First-principles data

1. In2Al3N4Sb [R3m, No. 160]: DFT (LDA) density of states within about 0.2 eV of the Fermi energy 0.108 states/eV per atom
2. CaAg2In intermetallic [Fm-3m, No. 225]: DFT-PBEsol density of states within about 0.2 eV of the Fermi energy 0.427 states/eV per atom, average Fermi velocity 8.046 10⁵ m/s, orientationally averaged unscreened plasma frequency 6.345 eV, mean ρ_0 × λ over crystal directions 11.12 10⁻¹⁶ Ω m²